DFT results

*SiH2N(CH3)2 → *SiHN(CH3)2 + *H over Mo(321) by rev-vdW-DF2 → Si–H distance in the transition state, breaking bond 2.10 Å, imaginary frequency of the transition state (magnitude, rigid slab) 559 cm-1, transition-state net Bader charge of the adsorbate -0.66 e, ZPVE correction to the forward barrier height -0.07 eV
V_O in amorphous In-Ga-Zn-O (In:Ga:Zn = 4:2:3 at. ratio), 168-atom supercell, sample 1 by DD-PBE0 + transition-state theory with r²SCAN prefactors (remark: a learned potential made the glass; not checked against measurements) → lg(D / cm² s⁻¹) at 100 °C for q = +2 -22.1, lg(D / cm² s⁻¹) at 200 °C for q = +2 -17.4, lg(D / cm² s⁻¹) at 300 °C for q = +2 -14.3, lg(D / cm² s⁻¹) at 400 °C for q = +2 -12.2
4H-SiC, Ir in an interstitial position (Ir_i), M_tot = 1 μ_B at q = +2, M_tot = 0 μ_B at q = +1, metastable state at q = +2 by DFT-r2SCAN (remark: one charge is never the lowest (negative U); this method missed its lab check) → charge-state transition level (2+/+) referenced to the VBM 0.01 eV, charge-state transition level (2+/+) under the CBM 2.60 eV
a-In–Ga–Zn–O with cation ratio In:Ga:Zn = 3:1:2, O atom (of those within 4 Å) whose 1s level changes most at an O vacancy holding one H (charge -1; with two electrons trapped on metals) by HSE06 ΔSCF on r²SCAN geometries (remark: not checked against measurements; a learned potential made the glass; without the cell's charged background, about 0.2 eV higher per unit of positive charge; most sites may ionize in a larger cell; some sites include a lasting rearrangement of the glass; most sites are probably less stable than at charge +1) → mean O 1s core-level binding-energy shift over 10 sites (relative to the O mean in the defect-free film) -0.44 eV, lowest of 10 site-resolved oxygen 1s binding-energy shifts, with the oxygen mean in the defect-free film taken as zero -0.93 eV, O 1s binding energy minus its mean over O atoms in the defect-free film, highest of 10 sites 0.71 eV
silanol-terminated SiO2 (α-cristobalite, (101) face) with 4.9 single ≡Si–OH sites per nm², O atom (in a molecule with no bond to the surface; bonded to H and O; accepting an H bond from O, donating an H bond to O) of intact adsorbed H2O2, at a coverage of 0.61/nm² by r²SCAN ΔSCF on r²SCAN+rVV10 geometries (remark: its lab check passed, but had no case like this) → initial-state O 1s chemical shift referenced to the substrate signal 1.88 eV
hydroxylated m-ZrO2(-111) with 4.5 × 10¹⁴ bridging OH/cm², MoO2Cl2 adsorbed on a full inhibitor layer of acetic acid (bound by AcOH + OH* → C2H3O2* + H2O; 4.5 per nm²), less one molecule per cell,, 1.33 nm² periodic slab model by transition-state theory on rev-vdW-DF2//r²SCAN+rVV10 (remark: not checked against measurements; with estimated vibrations) → activation energy of non-dissociative desorption at 400 °C (Arrhenius) 1.62 eV, decadic logarithm of the molecular desorption rate constant in s⁻¹ at 250 °C 2.9, decadic logarithm of the molecular desorption rate constant in s⁻¹ at 400 °C 6.4, decadic logarithm of the molecular desorption rate constant in s⁻¹ at 550 °C 8.6
BaPd2Sb2 (I4/mmm, tetragonal), geometry optimized at the r²SCAN level by DFT-PBEsol (remark: without dispersion, so weakly bound layers or chains may lie too far apart) → mean Fermi velocity vF 7.37 ×10⁵ m/s
gas-phase ion-pair formation e⁻ + SiMe2(NEt2) → SiMe2⁻ + NEt2⁺ (rearranged) + e⁻ by CCSD(T)//ωB97X-D3(BJ) (remark: not checked against measurements) → thermochemical onset at 0 K 7.56 eV